Simulation summary

Task: estimate the PET-OMat-S+D3(BJ) (machine-learned potential) result for Hg₄SeTe₃ (#8).
Answer: formation energy per atom -0.1 eV/atom

Q: What does DFT-PBEsol give for YV6Sn6 (P6/mmm) (remark: doubtful: it includes the strain energy of another functional's geometry)?
A: The formation energy per atom is -0.3 eV/atom.

Task: estimate the DFT (LDA) result for YTaC2 (R-3m).
Answer: formation energy per atom -0.6 eV/atom

Task: estimate the DFT (LDA) result for TiCoGe (P-62m).
Answer: formation energy per atom -0.7 eV/atom